intermetallic NbRh in P4/mmm, #123, antimony incorporated on the rhodium sublattice, on 1 of 16 sublattice sites
functional: SOGGA
remark: doubtful: it includes the strain energy of another functional's geometry
substitution energy E_sub: -0.1 eV

Ga2Al4As5Sb in Cm, Ge substituting for As (site 2 of 5), 1 in 15
functional: PBEsol
substitution energy E_sub: 1.4 eV